Calculated properties

Mg on the Si site complexed with a Si-on-C antisite (Mg<sub>Si</sub>–Si<sub>C</sub>) in 4H-SiC (space group P6<sub>3</sub>mc) (on the quasi-cubic site of C and the quasi-cubic site of Si, net spin 1 μB at charge +3 and 2 μB at charge +2) was studied in DD-r²SCAN (remark: it has rearranged away from the named sites; one charge is never the lowest (negative U); such values missed their lab check), where its vertical luminescence energy for conduction-band electron capture, initial defect charge +3 equals 1.44 eV, its optical ionization energy (vertical) for electron detrapping from charge +2 equals 2.67 eV, its vertical emission energy for radiative hole capture at charge state +2 equals 0.83 eV and its vertical absorption energy for exciting a valence band electron to the defect at charge +3 equals 2.06 eV.